Ca2PN3 in Cmce by HSE06 → calculated band gap 3.88 eV
TiBaO3 in I4/m by HSE06 → calculated band gap 3.93 eV [experiment: TiBaO3 (perovskite): band gap 3.2 eV (approximate, undoped)]
RbSeO2F in P2_1/m, +1.6% biaxial strain in the (001) plane by HSE06 → calculated band gap 5.24 eV
In3Te2 in R-3m by HSE06 → calculated band gap 0.00 eV